Simulation summary

At the PBE level, Ba2SbVO6 [P4/mmm] (spins alternating (100) planes) (remark: doubtful: the average over energy may be far from the value at the Fermi level itself, and can even change the other way) shows a density of states within about 0.4 eV of the Fermi energy of 0.344 states/eV per atom.

According to PBE, Ru<sub>5</sub>Rh [P-3m1] has a crystallographic density D<sub>x</sub> of 12.17 g cm⁻³, a mean nearest-neighbour distance of 2.650 Å, a cell parameter a of 2.725 Å, a unit-cell edge length c of 25.82 Å and an average nearest-neighbor distance at the 12-coordinate Rh site of 2.713 Å.

At the revPBE+U level, Re<sub>2</sub>MoO<sub>9</sub> [I4/mmm] (I4/mmm order with 67% unlike pairs) (remark: doubtful: it includes the strain energy of another functional's geometry) shows an energy relative to the ordered P4/mmm structure of -3.191 meV/atom.

At the PET-OMat-S (machine-learned potential) level, CrMoO<sub>6</sub> [P4mm] shows an average volume per atom of 15 Å³/atom.

According to PBE, ordered Mg<sub>0.5</sub>Zn<sub>0.5</sub>Al<sub>2</sub>O<sub>4</sub> [Cm] has a theoretical direct band gap of 3.268 eV.

At the SevenNet-0 (machine-learned potential) level, Ru<sub>2</sub>Nb<sub>3</sub>C<sub>2</sub>N<sub>3</sub> [Amm2] shows a ΔE<sub>f</sub> of -0.2 eV/atom.

According to PBE, ordered Ge<sub>0.875</sub>Si<sub>0.125</sub> [Pmm2] has an average volume per atom of 24 Å³/atom.

At the PBE+D3(BJ) level, ordered MoS<sub>0.25</sub>Se<sub>1.25</sub>Te<sub>0.5</sub> [P3m1] (+1.6% biaxial strain in the (0001) plane) (remark: doubtful: the gap is so narrow that the bands may be inverted) shows a reciprocal of the direction-averaged inverse hole effective mass of 0.827 m₀.

At the PBEsol level, TiGeSi [Fdd2] (+1.5% uniaxial strain along [010], other dimensions held) shows a mean nearest-neighbour distance of 2.594 Å, a distance from silicon to the closest atom in its first coordination shell of 2.593 Å and a maximum first-shell Si–neighbour separation r<sub>max</sub> of 2.818 Å.

According to GFN1-xTB (tight binding), ordered Ga<sub>0.5</sub>Al<sub>0.5</sub>As [C222] (+1.5% biaxial strain in the (010) plane) has an E<sub>strain</sub> of 2.510 meV/atom and an average in-plane stress (tensile positive) of 1.146 GPa.

According to MACE-MPA-0 (machine-learned potential), ordered Ge<sub>0.5</sub>Si<sub>0.5</sub>O<sub>2</sub> [P321] has an average volume per atom of 17 Å³/atom.

At the PBEsol level, NaMnF<sub>4</sub> [Cmmm] shows a ΔE<sub>f</sub> of -2.5 eV/atom.

At the PBE level, Pb<sub>3</sub>HfTi<sub>2</sub>O<sub>9</sub> [P4mm] shows a ΔE<sub>f</sub> of -2.4 eV/atom.

According to PBE, CsCl-type AlRu has a ΔE<sub>f</sub> of -0.6 eV/atom. Experiment gives it a formation enthalpy of -120 kJ/mol.

At the rev-vdW-DF2 level, trigonal NbWTe4 [#164] (remark: doubtful) shows a density of states within about 0.4 eV of the Fermi energy of 0.460 states/eV per atom.

According to PBE, Bi<sub>3</sub>SbO<sub>7</sub> [P-1] has a ΔE<sub>f</sub> of -1.3 eV/atom.